The C_i defect in c-silicon (charge +1, spin 1/2, about C2v symmetry, nucleus: Si with 1 C at 1.77 Å and 2 Si at 2.29 Å, 1.77 Å from the atom with the most spin) was studied in r2SCAN on HSE06 geometries (remark: the isotropic part lacks core polarization), where its Fermi-contact hyperfine coupling a for silicon-29 equals 30.7 MHz and its anisotropic ²⁹Si hyperfine constant b (A∥ = a + 2b) equals 0.53 MHz.